Calculated properties

ZrAl₂B₆ (R3̄m, no. 166)
functional: DFT-PBEsol
bulk modulus: 202 GPa

NbTi₂Mo₃ (Amm2, no. 38)
functional: DFT (r2SCAN)
resistivity at 300 K: 30.7 μΩ cm

Sr2GeO4 (Ama2), -2% biaxial strain in the (010) plane
functional: r²SCAN+D3(BJ)
mean electronic relative permittivity: 3.177
long-wavelength refractive index (mean over directions): 1.782

geikielite (MgTiO₃) (R3̄, no. 148), (112̄0) plane strained biaxially by +2%
functional: PBEsol+U
calculated band gap: 3.96 eV
observed: unstrained MgTiO3 (geikielite, R-3): band gap = 3.7 eV

LaIr₂In₂ (I4/mmm, no. 139)
functional: hybrid DFT (HSE06)
calculated band gap: 0.00 eV

Be₂SnGeAs₄ (I4̄, no. 82)
functional: DFT (r2SCAN)
hole mass (harmonic mean over directions): 0.183 m_e

TlHSe (P-1)
functional: r²SCAN+D3(BJ)+SOC
remark: doubtful: it includes the strain energy of another functional's geometry
formation energy: -0.14 eV per atom

In4GaN5 (I-4)
functional: DFT-PBEsol
bulk modulus: 144 GPa

TaVSn (Imma, no. 74), fixed TaVGa cell
functional: DFT-PBEsol
remark: without LO-TO splitting
highest zone-center phonon frequency: 491 cm⁻¹

In₂Ga₂AsP₂Sb (P2, no. 3), pressurized to 0.5 GPa
functional: DFT (r2SCAN)
lattice constant a: 5.861 Å
lattice constant b: 5.917 Å
lattice constant c: 5.874 Å
density: 5.116 g/cm³
mean distance to the nearest neighbour: 2.485 Å
shortest distance from As to its first shell of neighbours: 2.494 Å

ScTa₂Zn₆ (P6/mmm, no. 191)
functional: LAK
remark: doubtful: it includes the strain energy of another functional's geometry
formation energy: -0.07 eV per atom

In3BP3As (R3m)
functional: DFT-PBEsol
lowest optical phonon at the zone centre (negative if imaginary): 36.93 cm⁻¹

SnSeS₄ (P2/m, no. 10)
functional: optB88-vdW
volume: 22.6 Å³ per atom

In3AlS6 (Cm), +3.6% shear strain between [100] and [010]
functional: rVV10
remark: doubtful: the cells may differ in a second way, such as a distortion that only some of them made, so their differences needn't come from the stated change
calculated band gap: 0.85 eV

KNaNb2O6 (R3m)
functional: BLYP
remark: doubtful
hole mass (harmonic mean over directions): 1.704 m_e

Ba₃HfSnPbO₉ (P3m1, no. 156)
functional: DFT (LDA)
remark: doubtful
hole mass (harmonic mean over directions): 1.120 m_e